Computed values

1. Y3AuAg2 (P-3m1): HSE06 average volume per atom 23.8 Å³ per atom